Calculated properties

Task: estimate the AM05 result for the (010) surface of monoclinic Sc5YS6 (space group C2/m) (t_film = 5.5 Å).
Answer: WF 2.6 eV

Task: estimate the DD-RSH-CAM result for neutral antisite S on the Se sublattice (site 3 of 3) in monoclinic ordered ZnS0.5Se0.5 (space group Pm) (24 atoms/cell).
Answer: computed largest energy gap near the Fermi level 3.344 eV and computed gap between the highest occupied and lowest unoccupied levels 3.344 eV

Q: What does PBEsol give for the (111) surface of cubic NpCs2Br6 (space group Fm-3m) (t_film = 19.0 Å)?
A: The magnetization M is 0.3 μB per atom.

Q: What does r2SCAN give for the (11-20) surface of hexagonal SrHOCl (space group P6_3mc) (t_film = 10.3 Å)?
A: The surface energy per unit area is 0.5 J/m².

Q: What does OFR2 give for Sc substituting for Co in Co2B (space group I4/mcm) (1 in 16) (remark: doubtful: it includes the strain energy of another functional's geometry)?
A: The substitution energy is 0.0 eV.

Q: What does HSE06 give for an Y dopant on a Rh site in cubic Rh3Ti (space group Pm-3m) (1/24 substitution)?
A: The electronic DOS in a window of about ±0.4 eV centered on the Fermi energy is 0.550 states/eV per atom.

Task: estimate the PBEsol result for the (10-10) surface of rhombohedral HfMgN2 (space group R-3m) (t_film = 5.5 Å).
Answer: WF 4.3 eV

Task: estimate the SevenNet-l3i5 (machine-learned potential) result for tetragonal Sn4In2PdSr2 (space group I4/mmm).
Answer: minimum optical phonon frequency ω_min at the Γ point (imaginary modes negative) 12.38 cm-1

Q: What does r2SCAN give for a P dopant on a N site (site 1 of 2) in hexagonal In3BN4 (space group P6_3mc) (1/16 substitution)?
A: The cell length a is 6.687 Å, the c lattice constant is 5.402 Å, the d_avg (doped site to nearest atom) is 1.996 Å and the volume change per atom is 3.984 %.

Task: estimate the r2SCAN+rVV10 result for the (11-20) surface of KMnSbI6 (space group P312) (7.6 Å film) (remark: doubtful: it includes the strain energy of another functional's geometry).
Answer: surface energy per unit area 0.1 J/m²

Task: estimate the r2SCAN+SOC result for the (100) surface of Pd8AgZn2 (space group C2/m) (6.5 Å film).
Answer: WF 4.7 eV

Q: What does r2SCAN+rVV10 give for the (100) surface of CaMnIrGe2 (space group I-4m2) (4.0 Å film)?
A: The surface energy per unit area is 1.4 J/m².